Calculated properties

With HSE06, we obtain for interstitial lithium in GaN (defect charge of +1) a distance from Li to N (the 3 nearest N) of 1.95 Å, a stretching force constant between Li and N (the 3 nearest N) of 2.7 eV/Å², a distance from Li to Ga (the 3 nearest Ga) of 2.32 Å, a stretching force constant between Li and Ga (the 3 nearest Ga) of 4.4 eV/Å², a distance from Li to Ga (the 4th to 6th nearest Ga) of 2.39 Å and a stretching force constant between Li and Ga (the 4th to 6th nearest Ga) of 3.5 eV/Å².